First-principles data

rev-vdW-DF2 predicts that the Si-terminated (021) surface of C49-TiSi₂ containing one Pt-on-Ti point defect at a depth of 4.5 Å (axes a < c < b, Pt relaxes off the site) (remark: the real surface would probably be partly covered by its own adatoms) has a vertical offset of Pt above the highest atoms of the clean substrate of -3.59 Å, a displacement Δr of Pt from its nominal lattice site of 0.90 Å, a d_min(Pt–Si) of 2.42 Å, a Bader charge on Pt of -1.38 e and a maximal displacement magnitude among host atoms of 0.56 Å.
rev-vdW-DF2 predicts that the Pt_W defect 4.6 Å below the W(100) surface has a vertical offset of Pt above the highest atoms of the clean substrate of -4.67 Å, a displacement Δr of Pt from its nominal lattice site of 0.04 Å, a d_min(Pt–W) of 2.76 Å, a Bader charge on Pt of -1.15 e and a maximal displacement magnitude among host atoms of 0.07 Å.